Calculated properties

Crystal	Space group	Case	Theory	Remark	Result
Pt at the Cu(111)/3C-SiC(111) coincidence interface with Si-terminated SiC	-	solute at an Cu site, 1.0 Å from the interface plane, 0.72 nm² of interface per solute atom, matching 13:9 surface unit cells, rotated 13.9°, SiC at -1.4% and -1.4% strain	DFT-r2SCAN	not checked against measurements; an idealized interface, with no sites tried inside the SiC	segregation energy ΔE_seg from a bulk Cu substitutional site (negative if bound) -0.24 eV
H interstitial in amorphous SnO2	-	sample #2, 156 atoms	HISS + transition-state theory with r2SCAN prefactors	a learned potential made the glass; the activation energy is too high, to judge by measurements on In-Ga-Zn oxides	E_a from an Arrhenius fit of the defect diffusivity over 100–400 °C, charge state +1 1.79 eV; log D_0 (base 10, D_0 in cm²/s) from the Arrhenius relation D = D_0 exp(-E_a/kT), q = +1, 100 to 400 °C -0.7
amorphous 1:1:4 indium-gallium-zinc oxide	-	Zn atom (bonded to 4 O; 3.57 Å from the defect) at an O vacancy holding one H (charge +1; as H on metal; the missing O was bonded to 1 In and 2 Zn; nearest metals Zn at 1.7 Å, Zn at 1.7 Å, Zn at 2.8 Å, In at 3.0 Å and In at 3.3 Å)	LAK on r2SCAN geometries	such values missed their lab check; a learned potential made the glass; includes a lasting rearrangement of the glass	electric quadrupole interaction constant C_Q(⁶⁷Zn) 26.3 MHz
reaction WOCl4(g) + 3/2 chd(g) → W(s) + 4/3 C6H6(g) + CO(g) + 4 HCl(g)	-	chd: 1,3-cyclohexadiene	ωB97M-V with measured sublimation enthalpies	this method missed its lab check	heat of reaction at 298 K (ΔH) 1.00 eV
atomic chlorine (one atom) on freestanding 1L 1H-WSe2 with one vacancy in the top Se sublayer	-	at the transition state for permeation	r2SCAN+rVV10	bonds of the sheet break open	highest harmonic vibrational frequency of the guest (sheet fixed) 412 cm⁻¹; 2nd highest harmonic vibrational frequency of the guest (sheet fixed) 215 cm⁻¹; harmonic wavenumber ν̃ of the 3rd highest guest mode (rigid sheet) 165 cm⁻¹
monoclinic ZrO2	P2_1/c	Si substitutional on Zr, charge -1, C1 symmetry, local vibrational mode: the 2nd highest of 2, mainly a stretch of O-Si	DFT-r2SCAN	its lab check passed, but had no case like this; may lie within the host's longitudinal optical band	isotopic shift Δν in the harmonic approximation (³⁰Si relative to ²⁸Si at the Si atom of the defect) -6.3 cm⁻¹
an extra Ga atom in amorphous SiO2 of low density	-	charge +2, mean over cells' lowest sites	DFT-r2SCAN	this method missed its lab check; the glass is a bond-switching model	distance from Ga to its nearest neighbor 2.03 Å
InP	-	complex of a Mg substitutional on In and a Be substitutional on In, q = 0, point group Cs	DFT-r2SCAN	the defect has a further local mode, which wasn't calculated; further local modes may be missing	Be–P separation averaged over 4 neighbours of the defect's beryllium atom (64-site supercell, single-k-point sampling) 2.207 Å; Mg–P separation averaged over 3 neighbours of the defect's magnesium atom (64-site supercell, single-k-point sampling) 2.479 Å; net spin magnetic moment 0 Bohr magnetons
interstitial H in amorphous In-Zn oxide (In:Zn = 5:1)	-	mean over sites	HSE06 (relaxed in HSE06) + transition-state theory with r2SCAN prefactors	a learned potential made the glass; not checked against measurements; in r2SCAN it would probably ionise first at most sites; a larger cell would probably lower r2SCAN's barrier at some sites	lg(k/s⁻¹) for the lowest-barrier H jump from metal to metal at 100 °C in charge state -1 1.5
a shorted capacitor of polar (Pca21) Hf0.5Zr0.5O2 (001) between Ti-ended TiN(111) electrodes	-	8 cation planes thick, ordered alloy, rock-salt TiN strained to fit the film, abrupt single-domain model, polarization counted from cubic fluorite, with Y in place of all the outermost cations and 1/2 O removed for each outermost cation at its top interface, polarized away from the top interface	RPBE on r2SCAN+rVV10 geometries	not checked against measurements; the film became distorted at an interface; the reference film became distorted at an interface	change in electron barrier height at the top interface relative to the stoichiometric interface 0.87 eV
perovskite BaTiO3:Na,Nb (2 Na_Ba + 2 Nb_Ti per 8 f.u.)	-	monoclinic Cm, one special quasirandom structure, stress-free, pseudocubic axes a ≤ b ≤ c	DFT (LDA)	not checked against measurements; includes local shifts around the defects	mean polar displacement Δ_Ti along a 0.050 Å; mean polar off-centring of titanium along the b axis 0.050 Å; average polar displacement of Ti along c 0.140 Å
4H-SiC	-	complex of a Si antisite on the C site and a Mg substitutional on Si, 4H polytype, charge +3, spin 1/2, on the quasi-cubic site of C and the quasi-cubic site of Si, about Cs symmetry, nucleus: Si with 3 C at 1.83 to 1.91 Å and 1 Mg at 2.37 Å, with the most spin, mean of 2 alike	DFT-HSE06	the isotropic part lacks core polarization	smallest-magnitude principal value of the ²⁹Si hyperfine tensor -95.8 MHz; ²⁹Si principal hyperfine coupling constant (intermediate in magnitude) -97.1 MHz; ²⁹Si principal hyperfine coupling constant of largest magnitude -211 MHz
formation of Ir(CO)4 and HCl from IrH(CO)4 and a free Cl atom via gas-phase abstraction	-	-	PW6B95-D3(BJ)//ωB97X-D3(BJ)	the same calculation in ωB97M-V missed its lab check on transition metals' reaction enthalpies; strong spin-orbit coupling is left out	enthalpy of reaction at 298 K -135.2 kJ/mol
wet-etch reaction in which aqueous OH⁻ breaks the Si-Si bond of silicon modeled as a SiH(SiH3)2-SiH3 cluster	-	1 further explicit water, etchant at 1 mol/L, associative path	DLPNO-CCSD(T)/CBS//B3LYP-D4 plus ωB97M-V/SMD solvation	this method missed its lab check; with so few waters the separated reactants lie too high, so the etchant seems too reactive	relative Gibbs energy of the post-reaction complex (25 °C, separated reactants as zero) -65.5 kJ/mol
N vacancy near the interface of Si3N4 on polar Al0.25Ga0.75N surfaces	-	5.8 Å into the Al0.25Ga0.75N from interface 2, the N face, (000-1), of Al0.25Ga0.75N against Si3N4, total charge +2, reaction: H in the N vacancy → the vacancy + H on a nearby anion	HISS	one path at one site in one model; the products have a lower arrangement; not checked against measurements	activation energy for the reverse reaction, E_a,r 0.85 eV; reaction energy (negative = exothermic) 1.65 eV
In_Ti substitutional defect in amorphous TiB2	-	average over sites	RPBE on r2SCAN geometries	not checked against measurements; a learned potential made the glass; sites were chosen for an easy hop of the host's atom	vacancy-mediated migration barrier into an adjacent Ti vacancy 0.86 eV